Simulation summary

formula; space group; system; method; remark; result
bixbyite In2O3; Ia-3; O interstitial paired with a substitutional Hf impurity at the In site, ground-state structure at each charge state q; DD-r2SCAN; not checked against measurements; "relaxation volume ΔV_rel of the +1 charge state, Fermi energy at the valence band edge 6.6 Å³; relaxation volume in charge state +1 with the Fermi level at the conduction band minimum 12.3 Å³; min. slope of formation energy vs. (001) biaxial tensile strain across orientational variants of the defect, q = +1, EF = VBM -98 meV/%; max. slope of formation energy vs. (001) biaxial tensile strain across orientational variants of the defect, q = +1, EF = VBM -46 meV/%; strain sensitivity of the defect formation energy under [110] uniaxial tensile stress, signed minimum over orientations (q = +1, Fermi level at VBM) -59 meV/%; upper limit over orientations of the formation energy vs. tensile strain slope, uniaxial stress along [110], charge +1, Fermi energy at the valence band edge -5 meV/%"
theta-Al2O3; -; Al vacancy paired with a substitutional Ca impurity at the Al site, ground-state configuration along the migration path; HSE06; "depends on the cell's size; a rival form or path lies close; not checked against measurements"; "relaxation volume ΔV_rel of the -4 charge state, Fermi energy at the valence band edge 13.0 Å³; relaxation volume in charge state -4 with the Fermi level at the conduction band minimum -16.1 Å³"
monoclinic ZrO2; P21/c; interstitial Ta, ground-state configuration along the migration path; PBEsol; "a rival form or path lies close; not checked against measurements"; "relaxation volume ΔV_rel of the +2 charge state, Fermi energy at the valence band edge 15.3 Å³; relaxation volume in charge state +2 with the Fermi level at the conduction band minimum 17.2 Å³"
zinc-blende GaP; F-43m; interstitial As, in the lowest form on its migration path; HSE06; "a rival form or path lies close; not checked against measurements"; "relaxation volume ΔV_rel of the +1 charge state, Fermi energy at the valence band edge 27.7 Å³; relaxation volume in charge state +1 with the Fermi level at the conduction band minimum 24.5 Å³"
A-type La2O3; -; substitutional Hf impurity at the La site paired with a substitutional F impurity at the O site, ground-state structure at each charge state q; DD-r2SCAN; not checked against measurements; "relaxation volume ΔV_rel of the +2 charge state, Fermi energy at the valence band edge -6.4 Å³; relaxation volume in charge state +2 with the Fermi level at the conduction band minimum -5.4 Å³; rate of change of the formation energy with equibiaxial tensile strain in (001), charge +2, Fermi level at the top of the valence band 99 meV/%; strain sensitivity of the defect formation energy under [100] uniaxial tensile stress, signed minimum over orientations (q = +2, Fermi level at VBM) 0 meV/%; upper limit over orientations of the formation energy vs. tensile strain slope, uniaxial stress along [100], charge +2, Fermi energy at the valence band edge 57 meV/%"
GaN; -; N vacancy paired with a substitutional Cd impurity at the Ga site, ground-state structure at each charge state q; HSE06; not checked against measurements; "defect relaxation volume for q = 0 3.0 Å³; biaxial strain coefficient of the formation energy, (001) plane, tensile strain positive, charge state q = 0 -38 meV/%; rate of change of the formation energy with uniaxial-stress tensile strain along [100], q = 0, lowest value over orientations -32 meV/%; dE_f/dε for uniaxial stress ∥ [100] (ε > 0 in tension, q = 0, max. over orientations) -3 meV/%"
AlN; -; substitutional Zn impurity at the Al site paired with a substitutional Si impurity at the Al site, ground-state structure at each charge state q; HSE06; not checked against measurements; "defect relaxation volume for q = 0 0.2 Å³; biaxial strain coefficient of the formation energy, (001) plane, tensile strain positive, charge state q = 0 6 meV/%; rate of change of the formation energy with uniaxial-stress tensile strain along [100], q = 0, lowest value over orientations -6 meV/%; dE_f/dε for uniaxial stress ∥ [100] (ε > 0 in tension, q = 0, max. over orientations) 6 meV/%"
tetragonal Ru2Al3; I4/mmm; F at a vacancy of Ru near Ru on Al's site, replacing one 2a Al atom; r2SCAN; -; "defect relaxation volume (245-site supercell) 5.2 Å³; shortest defect–Al distance 1.81 Å; Bader charge on the F point-defect atom -1.09 e"